At the r2SCAN+rVV10+SOC level, the neutral gallium vacancy (V_Ga) in Pd4GaAl3 (space group R3, rhombohedral) (32-atom cell) shows a density of states within about 0.4 eV of the Fermi level of 0.340 states/eV per atom.
At the SCAN+rVV10 level, rutile-type RuO2(110) surface (15.8 Å film) shows a density of states within about 0.2 eV of the Fermi level of 0.555 states/eV per atom.
At the vdW-DF-cx level, a sheet of PbO (space group P63mc) (4 layers) shows a mean electron mass of 0.60 m_e.
According to r2SCAN, lanthanum on the strontium site (La_Sr) in tetragonal SrTiO3 (space group I4/mcm, tetragonal) (1 in 8) (remark: doubtful) has a net spin moment of the cell of 0.469 μB and a largest spin moment on one atom of 0.049 μB.
At the HSE06 level, bromine on the iodine site (Br_I) in Cs2CaCl2I2 (space group I4/mmm, tetragonal) (1 in 10) shows a substitution energy of -0.49 eV.
According to PBEsol, In2AlNAs2(100) surface (space group I-4m2, tetragonal) (5.9 Å film) has an ionization energy of 4.63 eV.
According to optB88-vdW, HfCu2(11-20) surface (space group P6/mmm, hexagonal) (8.4 Å film) (remark: doubtful) has a density of states within about 0.2 eV of the Fermi level of 0.796 states/eV per atom.
According to r2SCAN, RuCo2Ni2Al5(010) surface (space group Amm2, orthorhombic) (6.0 Å film) (remark: doubtful: it includes the strain energy of another functional's geometry) has a surface energy of 2.22 J/m2.